DFT results

HSE06 ΔSCF on r2SCAN geometries predicts that a Zn atom (neighbours O at 1.99, 2.01, 2.08 and 2.08 Å; nearest metal Ga at 2.86 Å; 2.27 Å from the defect) at an O vacancy (charge +2; the missing O was bonded to 1 Ga and 2 Zn; nearest metals Zn at 2.3 Å, Zn at 3.0 Å, Ga at 3.4 Å, Zn at 3.5 Å and Ga at 3.6 Å) in amorphous form of InGaZnO4 (remark: not checked against measurements; a learned potential made the glass; includes a lasting rearrangement of the glass; without the cell's charged background, about 0.2 eV higher per unit of positive charge) has a Zn 2p BE shift vs. mean Zn BE of the defect-free film of 1.05 eV.